First-principles data

gaseous TaFCl4⁺, doublet, cation of: tetrachlorofluorotantalum by ωB97X-D3(BJ) -> Hirshfeld charge q(Ta) 0.78 e, Hirshfeld charge q(F) -0.14 e, least positive Hirshfeld charge at a single Cl center 0.06 e, most positive Hirshfeld charge on a single Cl atom 0.13 e, unpaired spin population on tantalum from Hirshfeld analysis 0.01, unpaired spin population on fluorine from Hirshfeld analysis 0.00